When a surface In atom (bonded to 5 O, and to F of the adsorbate; 1.4 Å below the adsorbate-free surface's top heavy atom; one of 2 alike) beside reacted MoF6 (split into F5MoO (with O from the slab, on In) and F (on In)) on hydroxylated bixbyite In2O3(111), with 3.4 bridging OH per nm² (coverage 0.56 per nm²) is calculated with r2SCAN+rVV10 (remark: other products may be lower), the length of the shortest indium–oxygen bond is 2.12 angstrom, the longest In–O bond length is 2.25 angstrom and the d(In–F_ads) is 2.19 angstrom.